Calculated properties

Zr3MoRu2Si3 (zirconium molybdenum ruthenium silicide) [#38] by PET-OMat-S (machine-learned potential) → heat of formation -0.86 eV per atom
Cu2Ru3O8 (copper ruthenium oxide) [#12] by r2SCAN meta-GGA → heat of formation -0.95 eV per atom
WCr5 intermetallic [#12] by vdW-DF-cx (remark: doubtful: it includes the strain energy of another functional's geometry) → heat of formation 0.06 eV per atom
Na2SnI4 (sodium tin iodide) [#65] by DFT (PBEsol) → heat of formation -1.11 eV per atom
Cd3HgBeSTe4 [Pm] by r²SCAN+SOC (remark: doubtful: it includes the strain energy of another functional's geometry) → heat of formation -0.45 eV per atom
SnZrS3Se [#31], nanosheet, layer count 1 by rVV10 → heat of formation -0.88 eV per atom
CrMoB (chromium molybdenum boride) [#125] by PET-OMat-S (machine-learned potential) → heat of formation -0.33 eV per atom
Hf2Zr2GaSi [C2] by DFT (PBEsol) → heat of formation -0.64 eV per atom
BiAlO3 (bismuth aluminum oxide) [#62] by r2SCAN meta-GGA → heat of formation -2.30 eV per atom
Ba2Pt4InSn intermetallic [#164] by r2SCAN meta-GGA → heat of formation -0.79 eV per atom
Sr6AlGaO2 (strontium aluminum gallium oxide) [#225] by HSE06 hybrid DFT → heat of formation -1.19 eV per atom
Mg2RuIn intermetallic [#194] by HSE06 hybrid DFT (remark: doubtful: it includes the strain energy of another functional's geometry) → heat of formation -0.10 eV per atom